formula	symmetry	case	method	avg. NN distance rNN [Å]	height difference between the highest and lowest nuclei in the film [Å]	shortest nearest-neighbor distance [Å]
CoRuSi2	#123	(110)-oriented surface, d_slab = 8.2 Å	DFT-PBE	2.378	6.234	2.273
PtRuRe2Si2	#31	(100)-oriented surface, d_slab = 3.9 Å	DFT-PBEsol	2.393	2.875	2.310